bond scission of adsorbed Mo(PF3)2 that gives Mo(PF3)* and PF3* on the Si-terminated (110) surface of Mo3Si by RPBE//rev-vdW-DF2 => intrinsic activation energy of the surface step, from the adsorbed reactant 1.08 eV
amorphous In-Ga-Zn oxide (In:Ga:Zn = 3:1:1), O atom (bonded to 1 In, 1 Ga and 1 Zn; 2.82 Å from the defect) at an O vacancy holding one H (charge +1; as H on metal; the missing O was bonded to 1 In and 3 Zn; nearest metals In at 2.0 Å, Zn at 2.1 Å, Zn at 2.2 Å, Zn at 2.7 Å and Zn at 3.2 Å) by r2SCAN (remark: not checked against measurements; a learned potential made the glass; without the cell's charged background, about 0.2 eV higher per unit of positive charge; with the core hole its sign may differ) => initial-state O 1s core-level binding energy shift relative to the O average in the defect-free film 0.37 eV, O 1s binding energy shift without final-state effects, relative to the same atom in the absence of the defect 0.15 eV
amorphous SiO2 with 4.1 OH per nm², reaction O-H* + SiH3(NiPr2) → O-SiH2(NiPr2)* + H2 (first ligand exchange), 1.45 nm² cell by r²SCAN+rVV10 (remark: not checked against measurements; one patch of a glass that a learned potential made) => reactant adsorption energy (negative if bound) -0.95 eV, reaction energy from separated reactants to separated products -1.64 eV, reaction energy from separated reactants to separated products at the most favorable site found -1.76 eV, net energy change for adsorption plus surface reaction, starting from separated reactants and excluding product desorption -1.44 eV
amorphous form of Ga2O3, Ga atom (bonded to 6 O; to 5 O without the defect; 3.97 Å from the defect) at an O vacancy (charge 0; the missing O was bonded to 3 Ga; nearest metals Ga at 1.7 Å, Ga at 1.9 Å, Ga at 3.1 Å, Ga at 3.2 Å and Ga at 3.7 Å) by r2SCAN (remark: not checked against measurements; a learned potential made the glass; includes a lasting rearrangement of the glass; with the core hole its sign may differ) => initial-state Ga 1s core-level binding energy shift relative to the Ga average in the defect-free film -0.27 eV, Ga 1s binding energy shift without final-state effects, relative to the same atom in the absence of the defect -0.15 eV
sinoite (disilicon dinitride oxide), P-on-Si substitution, in its lowest form at each charge by r2SCAN (remark: not checked against measurements) => (+1/-1) charge transition level above the VBM 3.95 eV, rate of change with pressure of ET − EV for the (+1/-1) level 51 meV/GPa, pressure coefficient of the depth of the (+1/-1) charge transition level below the conduction band edge 15 meV/GPa
one Rh atom on a free-standing trigonal-prismatic (1H) MoTe2 monolayer lacking one Te atom in the upper face and the Te atom directly beneath it, where it lands, in a periodic sheet of 61 atoms by r²SCAN+rVV10 => highest occupied molecular orbital (HOMO) energy with respect to the vacuum on the atom's side of the sheet -4.86 eV, LUMO energy referenced to vacuum at the atom-bearing face -4.24 eV
gas-phase reaction Si(CH3)3(NHSi(CH3)3) + C6H5OH → Si(CH3)3(OC6H5) + Si(CH3)3(NH2), second reactant: a molecular model of a phenolic hydroxyl; surface modeled: an oxidised carbon mask, or a resist by PW6B95-D3(BJ)//ωB97X-D3(BJ) (remark: not checked against measurements) => ΔrH(298 K) -32.6 kJ mol⁻¹
MnCl2 bulk phase (R-3m), etch reaction MnCl2(s) + Hacac(g) → MnCl(acac)(g) + HCl(g) by r²SCAN+rVV10 => overall reaction energy per atom removed 2.13 eV
bare W(110) surface, reaction Mo(NtBu)2(NMe2)2 → Mo(NtBu)(NMe2)2* + NtBu* (Mo(NtBu)2(NMe2)2 = bis(tert-butylimido)bis(dimethylamido)molybdenum) at a full inhibitor layer of bis(dimethylamino)dimethylsilane (bound by SiMe2(NMe2)2 → SiC4H12N* + C2H6N*; 1.3 per nm²), 1.48 nm² cell, gas at 10 Pa by transition-state theory on r²SCAN+rVV10 (remark: not checked against measurements; from a constrained structure, not a true saddle; the inhibitors move aside, over an unknown barrier; with estimated vibrations) => log10(A / s⁻¹) for the reaction from the adsorbed state at 250 °C 9.2, lg(k/s⁻¹) for the reaction starting from the adsorbed state, 250 °C -34.7
gas-phase reaction GeCl2(OH)2 → GeCl2(OH) + OH by a collision-limit estimate on ωB97M-V//PBE0-D3(BJ) (remark: not checked against measurements) => log10 of an upper bound on the high-pressure rate constant in s⁻¹ at 200 °C -26.9, log10 of an upper bound on the high-pressure rate constant in s⁻¹ at 300 °C -19.0, log10 of an upper bound on the high-pressure rate constant in s⁻¹ at 400 °C -13.5
an isolated pair of neutral P and Nb atoms, lowest electronic state found, spin-unrestricted by scalar-relativistic r²SCAN => N↑ − N↓ at 2 Å separation 2
aqueous reaction H2O + H4O6Si2 (SMILES O[Si]1(O)O[Si](O)(O)O1) → Si(OH)3(OSi(OH)3), undissociated molecules at 1 mol/L in pure water, no explicit solvent by ωB97M-V/SMD//B3LYP-D4 (remark: checked against only a few measurements) => Gibbs free energy change for the reaction at 25 °C -75.8 kJ mol⁻¹, electronic reaction energy -105.1 kJ mol⁻¹
the gas-phase dissociative ionization e⁻ + SiHF2 → SiF2 + H⁺ + 2 e⁻ by r²SCAN-D4//ωB97X-D3(BJ) (remark: not checked against measurements) => thermodynamic threshold energy at 0 K 15.60 eV
reaction ZrCpCl2* → ZrCl2* + (Cp)* on Si-terminated ZrSi2(021) (axes c < a < b) by harmonic transition-state theory on RPBE//rev-vdW-DF2 (remark: close to its periodic image, so may depend on the cell's size; the barrier may be too low, as DFT didn't follow the whole path; a much lower path may exist) => base-10 logarithm of the forward reaction rate constant in s⁻¹ at 200 °C -6.4, base-10 logarithm of the forward reaction rate constant in s⁻¹ at 300 °C -3.0, base-10 logarithm of the forward reaction rate constant in s⁻¹ at 400 °C -0.6, base-10 logarithm of the per-site reverse rate constant in s⁻¹ at 300 °C and unit coverages 5.1
a Si dangling bond (backed by three O) near the interface of SiO2 on Si(111) (model 2), 1.2 Å into the amorphous SiO2 from interface 1 by TASK (remark: one site in one model; one charge is only metastable; the same calculation in HSE06 missed its lab check) => thermodynamic transition level ε(+1/0) relative to the Si valence band maximum -0.30 eV
gaseous HOBr, name: hypobromous acid by ωB97M-V//ωB97X-D3(BJ) => Br(4p) character of the hole left by vertical ionisation 67 %, O(2p) character of the hole left by vertical ionisation 32 %, root-mean-square (RMS) radius of the orbital from which the electron is removed in vertical ionization 1.4 Å